Calculated properties

At the r²SCAN+U level, Cu<sub>2</sub>K<sub>6</sub>O<sub>5</sub> (space group C2/m, no. 12) shows an energy above hull of 40 meV/atom and a density of 2.93 g/cm³.